DFT results

compound & symmetry & system & functional & binding energy of one added H atom [eV] & volume that one added H atom takes up [Å³] & change of the cell's net moment with one H atom added [μB] \\
\hline
Pb4Fe3ScO4(BO3)4 & P-1 & H(i) center & r²SCAN+U+rVV10 & -0.10 & 7.1 & -1 \\